formula & space group & theory & result \\
\hline
SrLaSi$_4$ & #13 & LDA & average distance from Sr to its 12 nearest neighbors 3.215 Å; average distance from La to its 12 nearest neighbors 3.209 Å \\
BaSrZrTiO6 & Pmm2 & PBE & average distance from Sr to its 12 nearest neighbors 2.910 Å \\